First-principles data

TaTi2SiC4 [P3m1], (11-20) surface, 8.2 Å thick film
functional: MGGAC
computed VBM–CBM gap: 0.0 eV